Q: What does r²SCAN (VASP) give for S solute atom at an Se lattice site near the I2 SF on (0001) of cadmium selenide (P6<sub>3</sub>mc, hexagonal) (charge state 0)?
A: The sulfur Bader net charge at the nearest site to the fault plane is -0.9 e, the closest sulfur–cadmium contact at the position nearest the plane of the fault is 2.570 angstrom, the S off-site displacement (site nearest the fault plane) is 0.01 angstrom, the net atomic charge of S from Bader analysis, far from the fault is -0.9 e, the shortest S–Cd bond length far from the fault is 2.570 angstrom and the S off-site displacement (far from the fault plane) is 0.01 angstrom.

Q: What does DFT (r2SCAN) give for a sulfur–zinc divacancy in zinc-blende ZnS (charge 0, atom: S with 3 Zn at 2.25 to 2.27 Å, 2.2 Å from the defect)?
A: The S Bader charge q (ground state) is -0.89 e and the Δq<sub>Bader</sub>(S) relative to the pristine bulk is 0.05 e.

Q: What does r²SCAN on r²SCAN+rVV10 geometries give for an S atom (bonded to H and C, and to Si of the surface) of intact adsorbed EtSH on bare silicon (111) in the adatom and rest-atom (2×2) reconstruction (surface coverage 0.65 nm⁻²) (remark: the real surface's full reconstruction is left out; at best metastable, as a reacted form is lower; less sure, as electrons probably drifted into a level that the hole pulls down)?
A: The Bader atomic charge q(S) in the core-hole final state, hole charge counted is -0.10 e and the number of electrons gained by the adsorbate on core-hole formation from Bader analysis, which overestimates the charge transfer is 0.32.